Calculated properties

| Compound | Case | Method | Remark | ΔBE(Ga 2p) relative to the Ga mean in the defect-free film [eV] |
|---|---|---|---|---|
| amorphous indium gallium zinc oxide with an atomic ratio of In:Ga:Zn = 2:3:1 | Ga atom (with a share of the trapped electrons; neighbours O at 1.86, 1.87 and 1.93 Å; nearest metal Ga at 2.47 Å; 1.64 Å from the defect) at an O vacancy holding one H (charge -1; as H on metal; the missing O was bonded to 1 In, 2 Ga and 1 Zn; nearest metals Ga at 1.6 Å, Ga at 1.8 Å, Zn at 2.5 Å, In at 2.8 Å and Ga at 3.3 Å) | LAK ΔSCF on r2SCAN geometries | not checked against measurements; a learned potential made the glass; metals trap two of the electrons, and in HSE06 such forms are almost never as stable as charge +1; without the cell's charged background, about 0.2 eV higher per unit of positive charge | -0.25 |
| indium gallium oxide (amorphous, 1 In per 2 Ga) | Ga atom (neighbours O at 1.85, 1.87, 1.93 and 2.02 Å; H at 1.72 Å; nearest metal Ga at 2.89 Å; 1.72 Å from the defect) at interstitial H (charge -1; as H on metal; nearest metals Ga at 1.7 Å, In at 1.9 Å, Ga at 3.0 Å, Ga at 3.3 Å and In at 3.3 Å) | HSE06 ΔSCF on r2SCAN geometries | not checked against measurements; a learned potential made the glass; usually not the lowest form at this charge; without the cell's charged background, about 0.2 eV higher per unit of positive charge | -0.05 |
| a-Ga₂O₃ | Ga atom (with a share of the trapped electrons; neighbours O at 1.85, 1.87 and 1.90 Å; nearest metal Ga at 2.44 Å; 3.36 Å from the defect) at interstitial H (charge -1; as a hydroxyl; nearest metals Ga at 2.4 Å, Ga at 2.6 Å, Ga at 3.0 Å, Ga at 3.4 Å and Ga at 3.4 Å) | r2SCAN ΔSCF | not checked against measurements; a learned potential made the glass; metals trap two of the electrons; includes a lasting rearrangement of the glass; without the cell's charged background, about 0.2 eV higher per unit of positive charge | -1.16 |